First-principles data

Compound; Symmetry; Theory; Remark; Enthalpy of mixing ΔH_mix from the P-3m1 end members La2SbBr2 and La2AsBr2 [meV per atom]
La6SbAs2Br6; P-31m; optB88-vdW; doubtful: it includes the strain energy of another functional's geometry; 6.482